First-principles data

compound; case; method; remark; result
a free-standing (111) film of 5 cation layers cut from polar orthorhombic (Pca21) HfO2; polar axis c, with 2 H2O taken up on each face per 45 Å² cell; r²SCAN on r²SCAN+rVV10 geometries; not checked against measurements; energy of the crystal that it was cut from relative to the bulk monoclinic (P21/c) phase 61.7 meV per cation
bare (110)-oriented molybdenum surface; "Cl atom (in Cl3Mo; bonded to Mo, and to 2 Mo of the surface) of the adsorbed product of the step MoCl4* → MoCl3* + Cl* (earlier: MoCl5 dissociates at its bond to Cl), coverage 0.89 per nm²"; PBEsol ΔSCF on r²SCAN+rVV10 geometries; "its lab check passed, but had no case like this; the product may have lower forms"; core-level Cl 2p3/2 binding energy (from the Fermi level, calibrated to one measured line) 199.23 eV
Cd-substituted GaAs (F-43m, Ga-site dopant fraction 6.25%, dopant concentration 1.4×10²¹ cm⁻³); periodic array of neutral dopants, at the undoped r2SCAN lattice, no spin-orbit coupling; TASK on r²SCAN geometries; not checked against measurements; "energy of the conduction valley at L relative to the band edge (undoped host) 0.340 eV; change on doping in the energy of the conduction valley at L relative to the band edge -0.006 eV"
reaction Ir(CH2CHCHCH2)(Cp)* → Ir(CH2CHCCH2)(Cp)* + H* on Ir(211); -; r²SCAN+rVV10//rev-vdW-DF2; "the same calculation in rev-vdW-DF2 missed its lab check; the barrier may be far too high, as the path may not begin at the reactant's lowest pose"; "activation barrier from the adsorbed reactant 0.69 eV; energy of the transition state relative to the gas-phase reactant -4.41 eV"
amorphous InGaZnO4 of low density (5.24 g/cm³); "Zn atom (neighbours O at 1.93, 2.06, 2.18 and 2.30 Å; H at 1.78 Å; nearest metal Zn at 2.82 Å; 1.78 Å from the defect) at an O vacancy holding one H (charge 0; as H on metal; the missing O was bonded to 1 Ga and 2 Zn; nearest metals Ga at 1.8 Å, Zn at 1.9 Å, Zn at 2.1 Å, Zn at 2.8 Å and Zn at 3.8 Å)"; DFT (r2SCAN); "not checked against measurements; a learned potential made the glass; it may ionize in a larger cell; the isotropic part lacks core polarization; this form is never the stable one in HSE06"; "isotropic ⁶⁷Zn hyperfine coupling 54.7 MHz; principal ⁶⁷Zn hyperfine value (smallest in size) 52.0 MHz; principal ⁶⁷Zn hyperfine value (middle in size) 52.5 MHz; principal ⁶⁷Zn hyperfine value (largest in size) 59.7 MHz"
gaseous GeOF⁺; singlet, cation of: fluorooxogermanium; ωB97X-D3(BJ); -; "Hirshfeld charge on the Ge atom 1.21 e; Hirshfeld charge on the O atom -0.17 e; Hirshfeld charge on the F atom -0.04 e"
isolated neutral Pd–Pb atom pair; lowest electronic state found, head-on collision, by centre-of-mass energy; scalar-relativistic LDA; "not checked against measurements; lacks spin-orbit coupling, which matters here"; "distance of closest approach (at 1 eV) 1.914 Å; distance of closest approach (at 3 eV) 1.852 Å; distance of closest approach (at 10 eV) 1.712 Å; distance of closest approach (at 30 eV) 1.521 Å; distance of closest approach (at 100 eV) 1.261 Å"
gas-phase ion-pair dissociation e⁻ + NbO(OH)3 → Nb(OH)3⁺ + O⁻ + e⁻; -; PBE0-D3(BJ)//ωB97X-D3(BJ); not checked against measurements; thermochemical threshold energy at 0 K 12.62 eV